## Mn3ZnF8 [No. 21], neutral F vacancy (site 2 of 3), 36-atom cell, chemical potentials of the pure elements
HSE06 results
remark: not the ground state
formation energy E_f: 5.78 eV

## Ge2SeTe [No. 26]
MS2 results
hole conductivity effective mass (directional harmonic mean): 0.466 m_e